Simulation summary

crystal & space group & method & shortest interatomic distance d_min [Å] \\
\hline
TaNbNi2Al4 & Cm, no. 8 & r²SCAN & 2.605 \\
Ba3CuIn & C2/m, no. 12 & r²SCAN & 2.434 \\